formula & space group & case & theory & remark & result \\
\hline
superlattice intrinsic stacking fault on (1 1 1) with displacement vector 1/3[-1 -1 2] in L12 Al3Sc & - & - & r2SCAN + Landauer transport & this method missed its lab check on pure metals' clean boundaries & specific resistance 0.622 fΩ m²; mean electron reflection probability 25.3 %; Landauer conductance per area 0.4068 ×10¹⁵ S/m² \\
Al(Me-amd)(C$_{2}$H$_{5}$)* on mixed Al/Rh-terminated RhAl(110) & - & Me-amd: N,N'-dimethylacetamidinate & optB88-vdW//rev-vdW-DF2 & the same calculation in rev-vdW-DF2 missed its lab check & formation energy (against Al(s), CH4(g), NH3(g) and H2(g)) 2.41 eV \\
reaction [In(H$_{2}$O)$_{6}$]³⁺ + HPO$_{4}$²⁻ ⇌ [In(HPO$_{4}$)(H$_{2}$O)$_{5}$]⁺ + H$_{2}$O in aqueous solution & - & ligand, in any protonation state: phosphate & ωB97M-V/SMD//B3LYP-D4 with 12 explicit outer waters plus a DLPNO-CCSD(T) correction found without them & the same calculation in ωB97M-V/SMD missed its lab check; the method's mean absolute error on like measurements is 2.3 log units & log10 of the binding constant at 25 °C 8.2 \\
alpha-quartz SiO$_{2}$ & P3$_{2}$21 & Y$_{\mathrm{Si}}$ defect & r2SCAN with HSE06 band edges + a polaron self-interaction correction & a charge may not be stable; this method missed its lab check on levels & zero phonon line (electron capture at charge 0) 4.98 eV; relaxation energy (electron capture at charge 0) 2.41 eV; mean phonon energy (electron capture at charge 0) 60 meV; classical barrier to nonradiative capture (electron capture at charge 0) 0.69 eV; emission width at 300 K (electron capture at charge 0) 0.99 eV \\
H$_{2}$O* → OH* + H* on the Si/Ti-terminated C54-TiSi$_{2}$(131) surface (lattice parameters a < b < c) & - & - & rev-vdW-DF2 & not checked against measurements & reaction energy (each species adsorbed separately) -0.64 eV \\
perovskite modification of NaTaO$_{3}$ & - & (001) film at +3% biaxial strain, space group Cc, pseudocubic axes a ≤ b & DFT-PBEsol & not checked against measurements & mean polar displacement of Ta along a 0.110 Å; mean polar displacement of Ta along b 0.110 Å; mean polar displacement of Ta along c 0.001 Å \\
gas-phase dissociative electron attachment e⁻ + WF5(OEt) → WF5 + OEt⁻ & - & - & B2GP-PLYP-D3(BJ)//ωB97X-D3(BJ) & not checked against measurements & thermochemical threshold energy at 0 K 2.50 eV \\
amorphous In-Ga-Zn-O (In:Ga:Zn = 1:1:4) & - & O atom (neighbours In at 2.05 Å (which has 4 O), In at 2.25 Å (6 O), In at 2.27 Å (6 O), Zn at 2.28 Å (4 O); 1.96 Å from the defect) at an O vacancy (charge +2; the missing O was bonded to 1 In and 3 Zn; nearest metals Zn at 1.9 Å, Zn at 2.1 Å, In at 2.2 Å, Zn at 2.5 Å and Zn at 3.6 Å) & r2SCAN with a full core hole & such values missed their lab check; a learned potential made the glass & shift of the onset of the O K-edge absorption (relative to the same atom without the defect) -0.99 eV; shift of the centroid of the O K-edge absorption (relative to the same atom without the defect) -0.81 eV \\
OH-terminated amorphous TiO$_{2}$ (4.1 OH nm⁻²) & - & reaction C6H11O* + H2O → C6H12O + OH* at a full inhibitor layer of 3-hexyne (bound by hexyne + H* → C6H11*; 2.7 per nm²), cell footprint 1.46 nm², gas pressure set to 10 Pa & transition-state theory on optB88-vdW//r2SCAN+rVV10 & r2SCAN+rVV10 missed its lab check on layers' densities and losses; one patch of a glass that a learned potential made; the loss may only thin the layer & log10 of the net rate per site in s⁻¹, ignoring competing reactions (150 °C) -2.1; log10 of the net rate per site in s⁻¹, ignoring competing reactions (250 °C) -0.9; log10 of the net rate per site in s⁻¹, ignoring competing reactions (350 °C) -0.6; log10 of the net rate per site in s⁻¹, ignoring competing reactions (450 °C) -0.4 \\
amorphous Si3N4 with 4.3 NH2 and 4.3 NH per nm² & - & reaction N-[C3H7Cl2Si]* + MoCl5 → N-MoCl4* + [C3H7Cl2Si]Cl at a full inhibitor layer of trichloro(propyl)silane (bound by Si(nPr)Cl3 + H* → SiC3H7Cl2* + HCl; 2.6 per nm²), less one molecule per cell,, 1.16 nm² cell & r2SCAN+rVV10 & not checked against measurements; its edge-sharing tetrahedra may be unusually reactive; one patch of a glass that a learned potential made; the slab has a lower form & reaction energy (from the separated reactants to the adsorbed products) -2.11 eV \\
amorphous In-Ga-Zn-O (In:Ga:Zn = 1:1:2) & - & Zn atom (neighbours O at 1.89, 1.92 and 1.94 Å; H at 1.75 Å; nearest metal Ga at 2.92 Å; 1.75 Å from the defect) at an O vacancy holding one H (charge +1; as H on metal; the missing O was bonded to 2 In and 2 Zn; nearest metals Zn at 1.9 Å, In at 2.1 Å, In at 2.5 Å, Zn at 3.0 Å and Ga at 3.4 Å) & LAK ΔSCF on r2SCAN geometries & not checked against measurements; a learned potential made the glass; without the cell's charged background, about 0.2 eV higher per unit of positive charge & core-level Zn 2p binding-energy shift (relative to its element's mean in the defect-free film) -0.38 eV \\
one Mo atom on free-standing graphene with a 555-777 divacancy & - & - & rev-vdW-DF2 on r2SCAN+rVV10 geometries & the same calculation in r2SCAN+rVV10 missed its lab check & binding energy (at its deepest site, against the free atom, positive if bound) 2.41 eV; energy relative to an adatom on the pristine sheet (at its deepest site) -2.06 eV \\
isolated neutral Nb–Te atom pair & - & lowest electronic state found, relative to the separated-atom limit & scalar-relativistic MP2 & not checked against measurements & interaction energy (1.4 Å apart) 51.63 eV; interaction energy (1.5 Å apart) 33.69 eV; interaction energy (1.6 Å apart) 21.15 eV; interaction energy (1.8 Å apart) 6.182 eV; interaction energy (2 Å apart) -0.541 eV; interaction energy (2.2 Å apart) -3.243 eV \\
gas-phase dissociative electron attachment e⁻ + RhCp(CO)(NMe3) → Rh(CO)(NMe3) + Cp⁻ & - & - & PBE0-D3(BJ)//ωB97X-D3(BJ) & not checked against measurements & thermochemical threshold energy at 0 K 1.23 eV \\
amorphous In-Ga-Zn-O (In:Ga:Zn = 1:3:2) & - & O atom (bonded to 1 Ga and 2 Zn; 3.67 Å from the defect) at an O vacancy (charge +2; the missing O was bonded to 1 Ga and 2 Zn; nearest metals Zn at 2.4 Å, Zn at 2.6 Å, Ga at 2.8 Å, Ga at 3.4 Å and Ga at 3.4 Å) & LAK on r2SCAN geometries & such values missed their lab check; a learned potential made the glass & quadrupole coupling C_Q of ¹⁷O 2.98 MHz \\
($\bar{5}$ 5 $\bar{6}$)/(2 1 $\bar{1}$) asymmetric boundary (misorientation angle 82°) in CuAl$_{2}$ (θ) & - & - & DFT-r2SCAN & - & excess volume per area 0.14 Å; shortest Al-Al distance 2.46 Å; shortest Al-Cu distance 2.34 Å; shortest Cu-Cu distance 2.40 Å \\
gaseous Si(NMe2)2(NEtMe)⁻ & - & singlet, anion of: bis(dimethylamido)(ethylmethylamido)silicon & ωB97X-D3(BJ) & - & Hirshfeld charge on the Si atom 0.03 e; least positive Hirshfeld charge on one dimethylamido ligand -0.34 e; most positive Hirshfeld charge on one dimethylamido ligand -0.33 e; Hirshfeld charge on the ethylmethylamido ligand -0.35 e \\
TiN & Fm$\bar{3}$m & (100) facet, without surface reconstruction & DFT-PBEsol & not checked against measurements & surface energy 1.51 J/m2 \\
Si(100)-(2×1) with two Cl atoms per dimer, one at each end & - & surface Cl atom (bonded to Hf of the adsorbate; 2.6 Å above the adsorbate-free surface's top heavy atom) beside reacted HfCp2Me2 (split into C11H13ClHf (with Cl from the slab, with no bond to the surface) and CH3 (on Si)), 0.85 nm⁻² coverage & r2SCAN on r2SCAN+rVV10 geometries & other products may be lower & Bader charge of Cl (ground state) -0.67 e; Bader charge of Cl (with the core hole, counting its charge) 0.05 e \\
CH$_{2}$C(O)CHNCHO_ads on copper (111) & - & - & r2SCAN+rVV10//rev-vdW-DF2 & the same calculation in rev-vdW-DF2 missed its lab check & formation energy (against CH4(g), H2O(g), NH3(g) and H2(g)) 6.36 eV \\
an extra Mg atom in amorphous Ta50N32O18 & - & relaxed from the largest voids, mean over sites & RPBE on r2SCAN geometries & the same calculation in r2SCAN missed its lab check; a learned potential made the glass; some hops don't start from their lowest state; a lower path may be missing; the glass settled further at some sites; single hops understate the barrier to diffusion & barrier of the easiest single hop 1.24 eV; solution energy at the easiest hop's saddle (against bulk Mg) 0.42 eV \\
W & Im$\bar{3}$m & suspended (110)-oriented film, 0.45 nm in thickness,, [001] transport, 2 ML slab, 300 K & PBEsol + non-self-consistent spin-orbit coupling on rescaled r2SCAN geometries & not checked against measurements & ballistic conductance per width (Fermi level shifted by -0.2 eV) 7.72 G₀/nm; ballistic conductance per width (Fermi level shifted by -0.1 eV) 8.43 G₀/nm; ballistic conductance per width (Fermi level shifted by +0.1 eV) 9.17 G₀/nm; ballistic conductance per width (Fermi level shifted by +0.2 eV) 8.55 G₀/nm \\
amorphous In-Ga oxide (In:Ga = 3:1) & - & In atom (neighbours O at 2.07, 2.13, 2.15, 2.21, 2.27 and 2.43 Å; nearest metal Ga at 2.94 Å; 4.46 Å from the defect) at an O vacancy holding one H (charge 0; as H on metal; the missing O was bonded to 2 In and 1 Ga; nearest metals In at 2.0 Å, In at 2.1 Å, In at 3.4 Å, In at 3.5 Å and In at 3.7 Å) & LAK on r2SCAN geometries & not checked against measurements; a learned potential made the glass; the isotropic part lacks core polarization; this form is never the stable one in HSE06 & isotropic ¹¹⁵In hyperfine coupling 34.4 MHz; principal ¹¹⁵In hyperfine value (smallest in size) 32.8 MHz; principal ¹¹⁵In hyperfine value (middle in size) 33.2 MHz; principal ¹¹⁵In hyperfine value (largest in size) 37.3 MHz \\
H-adatom-decorated vanadium-on-Mo defect in unsupported monolayer MoTe$_{2}$ (2H phase) & - & - & DFT-HSE06 & the same atoms are lower as another defect; such sites, shapes and spins missed their lab check & distance from the V atom to its nearest neighbour, H (charge 0) 1.71 Å; Bader charge of the V atom (charge 0) 1.07 e; distance from the H atom to its nearest neighbour, V (charge 0) 1.71 Å; Bader charge of the H atom (charge 0) -0.25 e; distance from the V atom to its nearest neighbour, Te (charge -1) 2.63 Å; Bader charge of the V atom (charge -1) 1.09 e \\